Task: estimate the TM result for SnTaVS6 in P-31c (remark: doubtful: it includes the strain energy of another functional's geometry).
Answer: relative energy E_rel (reference: P312 ordering) -1.675 meV atom⁻¹

Q: What does r²SCAN give for trigonal Cl6 K1 Ni1 Rh1 in P-31c, #163 (remark: doubtful: it includes the strain energy of another functional's geometry)?
A: The relative energy E_rel (reference: P312 ordering) is -1.101 meV atom⁻¹.

Task: estimate the HSE result for trigonal As1 Ba1 O6 V1 in P-31c, #163.
Answer: relative energy E_rel (reference: P312 ordering) -0.097 meV atom⁻¹

Task: estimate the GGA-PBEsol result for trigonal Ir1 O6 Rh1 Sr1 in P-31m, #162 (remark: doubtful: two programs disagree under PBEsol).
Answer: relative energy E_rel (reference: P312 ordering) 21.49 meV atom⁻¹

Task: estimate the MS2 result for TlMgSbBr6 in P-31m (remark: doubtful: it includes the strain energy of another functional's geometry).
Answer: relative energy E_rel (reference: P312 ordering) 38.23 meV atom⁻¹

Task: estimate the N12 result for trigonal K1 Mo1 O6 Os1 in P-31c, #163 (remark: doubtful: it includes the strain energy of another functional's geometry).
Answer: relative energy E_rel (reference: P312 ordering) -0.032 meV atom⁻¹

Task: estimate the HSE12 result for trigonal La1 O6 Sb1 Sn1 in P-31c, #163 (remark: doubtful: it includes the strain energy of another functional's geometry).
Answer: relative energy E_rel (reference: P312 ordering) -0.336 meV atom⁻¹

Task: estimate the GGA-PBEsol result for trigonal Cu1 F6 Li1 Na1 in P-31m, #162 (remark: doubtful).
Answer: relative energy E_rel (reference: P312 ordering) 209.3 meV atom⁻¹